{"compound": "(010)-oriented Ta₂ZrC₃ surface", "space_group": "C2/c, No. 15", "system": "film thickness 4.8 Å", "method": "HSE06 hybrid DFT", "calculated VBM–CBM gap [eV]": 0.00}
{"compound": "Pt5Cu4", "space_group": "I4/mmm", "system": "(100) surface, 16.1 Å film", "method": "HSE06 hybrid DFT", "calculated VBM–CBM gap [eV]": 0.00}
{"compound": "MoSeTe", "space_group": "Pnnm, No. 58", "system": "free-standing 2D crystal, 1L", "method": "r2SCAN meta-GGA", "calculated VBM–CBM gap [eV]": 1.46}
{"compound": "(001)-oriented OsSrO₃ surface", "space_group": "C2/m, No. 12", "system": "film thickness 4.1 Å", "method": "HSE06 hybrid DFT", "calculated VBM–CBM gap [eV]": 0.77}
{"compound": "Pt₃PdGe₂", "space_group": "Pmc2₁, No. 26", "method": "optB88-vdW", "calculated VBM–CBM gap [eV]": 0.00}
{"compound": "Tl7InTe4", "space_group": "P3m1", "method": "r2SCAN meta-GGA", "calculated VBM–CBM gap [eV]": 0.25}
{"compound": "(110)-oriented Ni₅Fe₄Mn surface", "space_group": "P4/m, No. 83", "system": "film thickness 15.6 Å", "method": "DFT (PBEsol)", "calculated VBM–CBM gap [eV]": 0.00}
{"compound": "MgHf5Ir6", "space_group": "Immm", "method": "HSE06 hybrid DFT", "calculated VBM–CBM gap [eV]": 0.00}